DFT results

indium gallium aluminum nitride (InGaAlN3) [P3m1], (11-20) plane strained biaxially by -2% | B1WC | calculated band gap Eg: 2.0 eV
intermetallic TiMnIr8 [P4/m] | AM05 (remark: doubtful: it includes the strain energy of another functional's geometry) | excess enthalpy over a mechanical mixture of I4/m MnIr4 and I4/m TiIr4: -10.01 meV per atom
intermetallic Nb4Mo [I4/m], (001) plane strained biaxially by -0.5% | PBEsol | average volume per atom: 17 Å3/atom
lithium niobium oxide (Li3NbO4) [I4/mmm] | PBEsol | lowest Γ-point phonon frequency excluding acoustic modes (imaginary reported as negative): -133.8 1/cm